Calculated properties

With LDA, we obtain for In substituting for Sr (InSr) (6-fold site) in Sr$_3$SiO$_5$ (P4/ncc, No. 130) (1-in-12 replacement) (remark: doubtful: it includes the strain energy of another functional's geometry) an energy of substitution of 4.94 eV.
Calculations on Cl substituting for C (next to 6 Ti) in Ti3TaGa2C2 (P3m1) (1 in 8) with vdW-DF3-opt2 (remark: doubtful: it includes the strain energy of another functional's geometry) yield an energy of substitution of 1.36 eV.
With r2SCAN, we obtain for Ag substituting for Pd (AgPd) (site 2 of 2) in PdCa$_2$ (P31m, No. 157) (1-in-9 replacement) an energy of substitution of 0.84 eV.
With HSE06, we obtain for Hf substituting for Ca (14-fold site) in Ca3Pd2 (R-3) (1 in 18) an energy of substitution of 0.37 eV.
With SevenNet-l3i5 (machine-learned potential), we obtain for N substituting for O (NO) in LaNa$_2$O$_6$I (R$\bar{3}$, No. 148) (1-in-18 replacement) an energy of substitution of 4.58 eV.
Calculations on Mn substituting for Ru (MnRu) in RuLaBa$_2$O$_6$ (P$\bar{1}$, No. 2) (1-in-4 replacement) with HSE06 (remark: not the ground state; doubtful: it includes the strain energy of another functional's geometry) yield an energy of substitution of 0.23 eV.
Calculations on Ta substituting for Cu (TaCu) in CuBS$_2$ (I$\bar{4}$2d, No. 122) (1-in-8 replacement) with HSE06 (remark: doubtful: it includes the strain energy of another functional's geometry) yield an energy of substitution of 3.95 eV.
With SCAN+rVV10, we obtain for Cr substituting for Pt (CrPt) in L12 Cu$_3$Pt (1-in-8 replacement) (remark: doubtful: it includes the strain energy of another functional's geometry) an energy of substitution of 1.29 eV.
With SevenNet-0+D3(BJ) (machine-learned potential), we obtain for As substituting for Te (AsTe) (site 7 of 8) in Zn$_5$Cd$_3$Te$_8$ (P1, No. 1) (1-in-16 replacement) an energy of substitution of 0.91 eV.
Calculations on Pd substituting for Ni (PdNi) in NiPt$_3$Ti$_4$Ge$_4$ (R3m, No. 160) (1-in-4 replacement) with LDA (remark: doubtful: it includes the strain energy of another functional's geometry) yield an energy of substitution of 0.01 eV.
Calculations on Zn substituting for Cu (ZnCu) in Cu$_2$AgCl$_4$ (P$\bar{4}$2m, No. 111) (1-in-8 replacement) with HSE06 (remark: doubtful: it includes the strain energy of another functional's geometry) yield an energy of substitution of -2.49 eV.
Calculations on Cl substituting for B (ClB) in Rh$_9$La$_3$B$_2$Sb (P$\bar{3}$m1, No. 164) (1-in-4 replacement) with PBEsol yield an energy of substitution of 2.08 eV.
Calculations on Se substituting for S in Y2TeS (P63/mmc) (1 in 8) with HSE06 yield an energy of substitution of 0.49 eV.
Calculations on Nb substituting for Si (NbSi) (site 2 of 5) in 15R-SiC (R3m, No. 160) (1-in-20 replacement) with MACE-MPA-0 (machine-learned potential) yield an energy of substitution of 2.83 eV.
Calculations on S substituting for P in Ti4P3 (I-43d) (1 in 12) with PBEsol yield an energy of substitution of -0.05 eV.
Calculations on Bi substituting for Te in AuSbTe2 (Cmmm) (1 in 16) with PET-MAD-S 1.6 (machine-learned potential) yield an energy of substitution of 0.18 eV.